{"compound": "O vacancy in amorphous In-Ga-Sn-Zn oxide (In:Ga:Sn:Zn = 2:1:1:2)", "method": "r2SCAN", "remark": "a learned potential made the glass; probably too shallow; leaves out levels buried in the valence band; some of its traps are shallow in r2SCAN, and may ionise in a larger cell", "σ_sites of the occupied KS defect level, charge 0 [eV]": 0.24}
{"compound": "C", "space_group": "Fd-3m", "system": "Na on C's site, charge -2, spin 1/2, about C3v symmetry, nucleus: C with 3 C at 1.47 Å and 1 Na at 1.86 Å, with the most spin", "method": "r²SCAN on HSE06 geometries", "remark": "in a test radical the isotropic part was over 25% off the all-electron value", "A_iso(¹³C) [MHz]": 133, "dipolar ¹³C hyperfine coupling constant T (A∥ = a_iso + 2T) [MHz]": 76.8}
{"compound": "protonolysis reaction SnCl4 + (CH3)3CNH2 → Sn((CH3)3CNH)Cl3 + HCl in the gas phase", "method": "ωB97X-D3(BJ)", "ΔS‡(298 K, 1 bar) relative to separated reactants on the singlet surface [J/(mol K)]": -166.4, "ZPE correction to the singlet barrier height measured from the isolated reactants [kJ mol⁻¹]": -9.5}
{"compound": "regular Si-O bond near the interface of nitrided SiO2 on Si0.75Ge0.25(110) strained to Si", "system": "0.0 Å into the amorphous SiO2 from interface 1, total charge 0, reaction: among the atoms of Si-O + H2, a step that breaks H-H and forms Si-H and O-H", "method": "RPBE + transition-state theory with a kT/h prefactor", "remark": "one path at one site in one model; a more direct path may be much lower; not checked against measurements", "log10 of the ZPE-corrected forward rate constant in s⁻¹ at 125 °C": -8.7, "log10 of the ZPE-corrected forward rate constant in s⁻¹ at 400 °C": 0.4, "log10 of the ZPE-corrected reverse rate constant in s⁻¹ at 125 °C": 8.3, "log10 of the ZPE-corrected reverse rate constant in s⁻¹ at 400 °C": 10.4}
{"compound": "amorphous In-Zn oxide (In:Zn = 1:3)", "system": "O atom (neighbours Zn at 1.99 Å (which has 5 O), Zn at 2.01 Å (4 O), Zn at 2.07 Å (4 O), In at 2.09 Å (6 O); 2.42 Å from the defect) at interstitial H (charge -1; as H on metal; nearest metals Zn at 1.6 Å, In at 1.9 Å, Zn at 2.7 Å, Zn at 3.0 Å and Zn at 3.1 Å)", "method": "LAK on r²SCAN geometries", "remark": "such values missed their lab check; a learned potential made the glass; usually not the lowest form at this charge", "¹⁷O quadrupolar coupling constant C_Q [MHz]": 4.67, "quadrupolar asymmetry parameter η_Q": 0.48}
{"compound": "gas-phase abstraction Rh(MeCp)(chd) + Br → Rh(cyclo[C(CH2)CHCHCHCH])(chd) + HBr", "system": "chd: 1,3-cyclohexadiene", "method": "ωB97X-D3(BJ)", "Rh Hirshfeld charge (first product) [e]": 0.33, "d(Br–H) of the new bond in the second product [angstrom]": 1.42, "BO_Mayer(Br–H) of the new bond in product 2": 0.99, "partial atomic charge of bromine in the second product (Hirshfeld method) [e]": -0.10}
{"compound": "gaseous HfEt(NMe2)2", "system": "name: bis(dimethylamido)(ethyl)hafnium", "method": "G0W0@ωB97X-D3(BJ)//ωB97X-D3(BJ)", "remark": "not checked against measurements", "BE of occupied level 7 (levels counted from the highest, degeneracies grouped) [eV]": 12.0, "BE of occupied level 8 (levels counted from the highest, degeneracies grouped) [eV]": 12.4, "BE of occupied level 9 (levels counted from the highest, degeneracies grouped) [eV]": 12.9, "BE of occupied level 10 (levels counted from the highest, degeneracies grouped) [eV]": 13.2, "BE of occupied level 11 (levels counted from the highest, degeneracies grouped) [eV]": 13.8, "BE of occupied level 12 (levels counted from the highest, degeneracies grouped) [eV]": 14.1}
{"compound": "clean (111) surface of aluminum", "system": "band of the symmetric C-H stretch of CH3 bonded to Si (3 modes per cell) at the reacting site before the step SiMe3* → SiMe2* + Me* (earlier: SiMe3(NMe2) dissociates at its bond to NMe2), 1.1 nm² cell", "method": "r²SCAN+rVV10", "average length of the stretching bonds [angstrom]": 1.096, "bond-projected interatomic force constant in Cartesian coordinates [eV/Å²]": 29.6}
{"compound": "amorphous indium zinc oxide with an atomic In:Zn ratio of 5:1", "system": "O atom (bonded to 3 In and 1 Zn; 2.94 Å from the defect) at an O vacancy with one H 2.3 Å away (charge -1; as H on metal; the missing O was bonded to 1 In and 2 Zn; the metals nearest to the vacant site are Zn at 1.5 Å, Zn at 1.6 Å, In at 1.8 Å, In at 3.0 Å and In at 3.7 Å)", "method": "r2SCAN", "remark": "not checked against measurements; a learned potential made the glass; it may ionize in a larger cell; metals trap two of the electrons, and in HSE06 such forms are almost never as stable as charge +1; without the cell's charged background, about 0.2 eV higher per unit of positive charge; with the core hole its sign may differ", "initial-state O 1s core-level binding energy shift relative to the O average in the defect-free film [eV]": 0.09, "O 1s binding energy shift without final-state effects, relative to the same atom in the absence of the defect [eV]": -0.07}
{"compound": "hydroxylated α-Al2O3(0001) (15.3 bridging OH/nm²)", "system": "C atom (in a molecule with no bond to the surface; bonded to 3 H and Si; one of 2 alike) of intact adsorbed SiMe2(NMe2)2, coverage 0.73 per nm²", "method": "PBEsol ΔSCF on r²SCAN+rVV10 geometries", "remark": "not checked against measurements", "C 1s binding energy shift relative to C bonded to 3 H and one Si in gas-phase SiMe2(NMe2)2 [eV]": -0.68}
{"compound": "silicon carbide", "space_group": "P63mc", "system": "substitutional N on the Si site at the Si-core vacancy-type Frank partial, 4H polytype, Burgers vector 1/4[0001], line along ⟨11-20⟩, fault plane (0001), lowest core structure found, one defect per 12.3 Å of line", "method": "r2SCAN", "remark": "not checked against measurements", "+1/0 charge-state transition energy at the dislocation core, referenced to the bulk valence band edge [eV]": 1.23, "charge transition level ε(+1/0) in the bulk, relative to the VBM [eV]": 1.33, "charge transition level ε(0/-1) in the bulk, relative to the VBM [eV]": 1.83}
{"compound": "cobalt monosilicide", "space_group": "P213", "system": "freestanding 1.77 nm thick membrane with (111) surface orientation, made, 28 atomic layers, unlike faces with the top one Co-terminated and cut 0.71 Å above the next Si layer, 300 K, current along [10-1], by projection on atomic spheres", "method": "r2SCAN", "remark": "magnetic here, unlike the bulk, perhaps spuriously; functionals differ widely on its moments", "fraction of the ballistic conductance carried by layer 13 from the top (Co) [%]": 2.5, "fraction of the ballistic conductance carried by layer 14 from the top (Si) [%]": 0.4, "fraction of the ballistic conductance carried by layer 15 from the top (Co) [%]": 6.7, "fraction of the ballistic conductance carried by layer 16 from the top (Si) [%]": 0.2, "fraction of the ballistic conductance carried by layer 17 from the top (Co) [%]": 1.6, "fraction of the ballistic conductance carried by layer 18 from the top (Si) [%]": 0.4}
{"compound": "restructured model of amorphous Si3N4 containing NH2 and NH", "system": "one impact of a neutral 5 eV Cl atom, incident along the normal, on a line that passes 1.12 Å from N 4.2 Å below the top and 0.41 Å from Si 5.2 Å below the top, slab at 0 K, at the moment of the greatest force on the projectile", "method": "r²SCAN molecular dynamics", "remark": "one trajectory, not a mean; a learned potential made the glass", "force felt by the impacting particle [eV/Å]": 5.4, "distance r from the incident particle to the nearest H atom [angstrom]": 2.01, "instantaneous penetration depth of the projectile from the topmost host atom (negative above it) [angstrom]": 3.13, "projectile KE [eV]": 1.24}
{"compound": "alpha-quartz silica", "system": "S_O–V_O center, charge -1, spin 1/2, about C1 symmetry, nucleus: O with 2 Si at 1.60 to 1.69 Å, 1.69 Å from the atom with the most spin", "method": "DD-PBE0 on HSE06 geometries", "remark": "a lower, rearranged state exists", "¹⁷O Fermi contact term [MHz]": -73.8, "¹⁷O anisotropic hfi parameter (A∥ − a)/2 [MHz]": -14.2, "¹⁷O quadrupolar coupling constant C_Q [MHz]": -4.14, "Voronoi spin population of the atom [electrons]": 0.088}
{"compound": "tetragonal (P42/nmc) Hf0.75Zr0.25O2 with Sc on 12.5% of the cation sites and compensating vacancies on 3.12% of the O sites", "system": "stress-free, one quasi-random Hf21Zr7Sc4O62 cell", "method": "r²SCAN+rVV10", "remark": "not checked against measurements", "tr(ε_∞)/3": 4.80}
{"compound": "ordered Mg0.25Zn0.75Se", "space_group": "P-43m", "system": "Bi_Zn center, an ordered alloy", "method": "r²SCAN with HSE06 band edges", "remark": "a further charge may be stable", "upper limit of the stable charge-state range [e]": 1, "lowest stable charge state [e]": 0.00}
{"compound": "one Zr atom on free-standing pristine monolayer GaSe", "method": "r²SCAN+rVV10", "remark": "this method missed its lab check; may not be converged; the atom pulls one of the sheet's from its place", "binding energy at the most stable site, relative to the free atom (positive = bound) [eV]": 4.67, "transition-state energy for penetration relative to the free atom [eV]": -2.49, "energy change on moving one Zr atom from the bulk to its most stable site [eV]": 1.29, "formation energy of the pass-through transition state, referenced to bulk Zr [eV]": 3.47}
{"compound": "amorphous indium gallium oxide with an atomic In:Ga ratio of 1:1", "system": "Ga atom (bonded to 5 O; 3.51 Å from the defect) at an O vacancy with one H 3.3 Å away (charge -1; as H on metal; the missing O was bonded to 1 In and 2 Ga; the metals nearest to the vacant site are In at 1.5 Å, Ga at 1.7 Å, Ga at 2.7 Å, Ga at 3.5 Å and In at 3.7 Å)", "method": "r2SCAN", "remark": "not checked against measurements; a learned potential made the glass; metals trap two of the electrons, and in HSE06 such forms are almost never as stable as charge +1; without the cell's charged background, about 0.2 eV higher per unit of positive charge; with the core hole its sign may differ", "initial-state Ga 1s core-level binding energy shift relative to the Ga average in the defect-free film [eV]": -0.02, "Ga 1s binding energy shift without final-state effects, relative to the same atom in the absence of the defect [eV]": -0.16}
{"compound": "wurtzite GaN", "space_group": "P63mc", "system": "Li on Ga's site next to Sc on Ga's site, charge -2, Cs symmetry, local vibrational mode: the 2nd highest of 9, mostly of atoms other than the defect's Li", "method": "PBEsol at r²SCAN's lattice", "remark": "may lie within the host's longitudinal optical band", "harmonic vibrational frequency [cm^-1]": 735}
{"compound": "SiH2I2 adsorbed on Sc/Si-terminated ScSi(010) (axes c < a < b)", "method": "rev-vdW-DF2", "remark": "an adsorbate has partly split; some starts fell apart, so it may be short-lived", "nearest surface Sc distance from adsorbate I [angstrom]": 2.84, "nearest surface Sc distance from adsorbate Si [angstrom]": 2.98, "nearest surface Sc distance from adsorbate H [angstrom]": 2.14, "longest intra-adsorbate I-Si bond length [angstrom]": 2.99, "d_Si–H of the adsorbed species [angstrom]": 1.59}
{"compound": "the gas-phase ligand exchange MoOF4 + SiH2I2 → MoOF3I + SiH2FI", "method": "r²SCAN-D4//ωB97X-D3(BJ)", "remark": "not checked against measurements; part of the path wasn't followed, so the barrier may be higher", "ΔH‡ (298 K, singlet, vs. separated reactants) [kJ mol⁻¹]": 46.6}
{"compound": "BeO in the flat-layer P6_3/mmc-type hexagonal structure (planarity imposed), 8.33% of cation sites occupied by Zn", "system": "stress-free, one quasi-random Be44Zn4O48 cell", "method": "r²SCAN+rVV10", "effective coordination of Be atoms": 3.0, "mean bond length around Be [angstrom]": 1.560, "effective coordination of Zn atoms": 3.1, "mean bond length around Zn [angstrom]": 1.841, "effective coordination of O atoms": 2.8, "mean bond length around O [angstrom]": 1.563}
{"compound": "amorphous indium zinc oxide with an atomic In:Zn ratio of 1:5", "system": "O atom (neighbours Zn at 1.89 Å (which has 3 O), Zn at 1.94 Å (4 O), Zn at 1.98 Å (4 O), Zn at 2.00 Å (4 O); 3.04 Å from the defect) at an O vacancy (charge +2; the missing O was bonded to 1 In and 3 Zn; nearest metals Zn at 2.4 Å, Zn at 2.5 Å, Zn at 2.7 Å, Zn at 3.1 Å and In at 3.1 Å)", "method": "HSE06 on r²SCAN geometries", "remark": "such values missed their lab check; a learned potential made the glass; includes a lasting rearrangement of the glass", "¹⁷O quadrupolar coupling constant C_Q [MHz]": 3.12, "quadrupolar asymmetry parameter η_Q": 0.71}
{"compound": "anatase titanium dioxide", "system": "N_O–N_O center, charge +1, spin 1/2, about Cs symmetry, nucleus: Ti with 5 O at 1.93 to 2.01 Å and 1 N at 2.05 Å, 2.05 Å from the atom with the most spin", "method": "DD-PBE0 on HSE06 geometries", "remark": "hardly checked against measurements for such a metal; this charge is never the stable one; the orbital term is left out, and may be large", "dipolar hyperfine constant T for ⁴⁷Ti (A∥ = a_iso + 2T) [MHz]": 2.79}
{"compound": "amorphous indium gallium oxide with an atomic In:Ga ratio of 1:2", "system": "O atom (bonded to 2 In and 1 Ga at 1.85 to 2.07 Å), defect-free, quenched sample 3", "method": "LAK on r²SCAN geometries", "remark": "such values missed their lab check; a learned potential made the glass", "¹⁷O quadrupolar coupling constant C_Q [MHz]": 4.20}
{"compound": "aqueous cleavage of the Si-O bond of the silicon oxynitride cluster model Si(NH2)3-OSiH3 by HF2⁻ with NH4⁺", "system": "3 further explicit waters, etchant at 1 mol/L, its parts already together, associative path", "method": "ωB97M-V/SMD//B3LYP-D4", "remark": "this method missed its lab check", "ΔE_elec of the adduct intermediate Int3 vs. separated reactants [kJ mol⁻¹]": -125.1, "electronic energy of the fourth transition state relative to the separated reactants (Si-O breaks and H transfer) [kJ/mol]": -57.0, "product complex (PC) electronic energy relative to infinitely separated reactants [kJ mol⁻¹]": -107.2}
{"compound": "ordered In0.25Al0.75As", "space_group": "P-43m", "system": "O_i center, an ordered alloy, in the growth that favours it most, with chemical potentials relative to the elements of -4.68 eV for O", "method": "r²SCAN with HSE06 band edges", "remark": "a lower state may be missing; not checked against measurements", "formation energy at the VBM for charge state +2 [eV]": 3.21, "formation energy at the VBM for charge state 0 [eV]": 3.15, "formation energy at the VBM for charge state -2 [eV]": 4.97, "ΔH_f (E_F = E_VBM + E_g/2) [eV]": 2.82}
{"compound": "trigonal yttrium oxyfluoride", "system": "Cd_Y center", "method": "HSE06", "shortest Cd–O bond length, q = +1 [angstrom]": 2.14, "displacement of Cd from the lattice site in charge state +1 [angstrom]": 0.44, "shortest Cd–O bond length, q = -3 [angstrom]": 2.46, "displacement of Cd from the lattice site in charge state -3 [angstrom]": 0.46, "shortest Cd–O bond length, q = -4 [angstrom]": 2.48, "displacement of Cd from the lattice site in charge state -4 [angstrom]": 0.57}
{"compound": "(110) surface of tungsten, initially bare, with 1.2 oxygen atoms added per square nanometer", "system": "recoil ejection of W from the surface, kick along the outward normal to the W atom, which has 10 W-W and 1 W-O bonds to the surface and lies 1.16 Å below the highest atom, 0.85 nm² cell at 0 K, one trajectory after a recoil of 11.45 eV", "method": "r²SCAN molecular dynamics", "PE gain (t = 159.25 fs) [eV]": 9.66, "PE gain (t = 207.25 fs) [eV]": 9.97, "PE gain (t = 261.25 fs) [eV]": 10.12}
{"compound": "bare Ag(111)", "system": "ordered monolayer of the amine C12H27N (R-NH2 → RNH2*, R = dodecyl)", "method": "BEEF-vdW on rev-vdW-DF2 geometries", "remark": "this kind of calculation missed its lab check; at one density or more, not every molecule is bonded to the surface", "SAM packing density with the lowest energy per adsorbate (3.97 vs 4.63 vs 5.56) [molecules/nm²]": 5.56}
{"compound": "reaction Rh(hfac)(CO)2* → Rh(CO)2* + hfac* on Rh(111) precovered with 0.6 hfac per nm²", "system": "1.57 nm² cell, hfac: hexafluoroacetylacetonate", "method": "harmonic transition-state theory on rev-vdW-DF2", "remark": "this method missed its lab check on clean surfaces' barriers; the saddle is mainly another motion than the bond's breaking; may be too fast, as any rise to the separated fragments isn't counted", "log10 of the forward rate constant in s⁻¹ at 200 °C": 4.5, "log10 of the forward rate constant in s⁻¹ at 300 °C": 6.0, "log10 of the forward rate constant in s⁻¹ at 400 °C": 7.1, "log10 of the unblocked reaction probability per gas-surface encounter at 300 °C (no blocking by the layer)": 0.0}
{"compound": "niobium disilicide", "space_group": "P6222", "system": "freestanding 0.97-nm-diameter nanowire oriented along the [10-10] direction, 42 atoms per repeat, as Nb14Si28, 300 K, current along the wire", "method": "PBEsol on rescaled r²SCAN geometries", "remark": "not checked against measurements", "conductance in the ballistic limit [G₀]": 2.50, "ballistic conductance per unit cross-sectional area [×10¹⁵ S/m²]": 0.264, "ratio of ballistic conductance per cross-sectional area to that of the bulk": 0.758, "ratio of electrical conductivity to that of the bulk for a common constant relaxation time": 0.560}